Simulation summary

At the r2SCAN on HSE06 geometries level, Al on Si's site next to interstitial F in 4H-SiC (P63mc) (4H polytype, charge -1, spin 1/2, on the hexagonal site of Si, about C1 symmetry, nucleus: C with 4 Si at 1.87 to 1.89 Å, 2.81 Å from the atom with the most spin) (remark: this charge is never the stable one; in a test radical the isotropic part was over 25% off the all-electron value) shows an A_iso(¹³C) of 27.4 MHz and a ¹³C anisotropic hyperfine parameter b (A∥ = a + 2b) of 6.47 MHz. According to HSE, a Cᵢ-B(C) pair in cubic diamond (carbon) (charge 0, spin 1/2, about Cs symmetry, nucleus: C with 4 C at 1.35 to 1.54 Å, 1.35 Å from the atom with the most spin) has an A_iso(¹³C) of -24.9 MHz, a ¹³C anisotropic hyperfine parameter b (A∥ = a + 2b) of 2.09 MHz, a spin-up minus spin-down electron count in the atom's Voronoi cell of 0.000 electrons, an integrated s spin density inside the atomic PAW sphere of -0.004 electrons and a p-orbital spin population in the atom's PAW sphere of -0.018 electrons.